Calculated properties

Calculations on near-interface La_Al in an a-Al2O3/a-InGa3Zn2O8 stack (0.4 Å into the amorphous InGa3Zn2O8 from interface 1, at a site bonded to 5 O, Fermi level at the VBM of amorphous InGa3Zn2O8, against double hcp La and fcc Al) with HSE (remark: one site in one model; not converged with the cell's size; a hybrid's energy for a metal is a doubtful reference; not checked against measurements) yield a formation energy (charge 0) of 1.40 eV.